DFT results

Q: What does DFT-r2SCAN give for MgHfSb (space group P4/nmm)?
A: The rigidity modulus is 45.2 GPa, the Young modulus is 114 GPa, the Poisson coefficient is 0.26, the density is 7.91 g cm⁻³, the bulk modulus under hydrostatic loading is 78.6 GPa and the universal elastic anisotropy (AU) is 0.35.

Q: What does DFT-r2SCAN give for orthorhombic RbHo2Cu3S5 (space group Cmcm, orthorhombic)?
A: The rigidity modulus is 35.9 GPa, the Young modulus is 89.8 GPa, the Poisson coefficient is 0.25, the density is 5.70 g cm⁻³, the bulk modulus under hydrostatic loading is 59.9 GPa and the universal elastic anisotropy (AU) is 0.34.

Q: What does DFT-r2SCAN give for monoclinic Ba8RhPd2Ag (space group P2/m, monoclinic)?
A: The rigidity modulus is 8.7 GPa, the Young modulus is 22.6 GPa, the Poisson coefficient is 0.30, the density is 4.64 g cm⁻³, the bulk modulus under hydrostatic loading is 18.4 GPa and the universal elastic anisotropy (AU) is 0.22.

Task: estimate the DFT-r2SCAN result for Ca3Hf2ZrN6 (space group C2/m).
Answer: rigidity modulus 138 GPa, Young modulus 330 GPa, Poisson coefficient 0.19, density 6.90 g cm⁻³, bulk modulus under hydrostatic loading 179 GPa and universal elastic anisotropy (AU) 0.07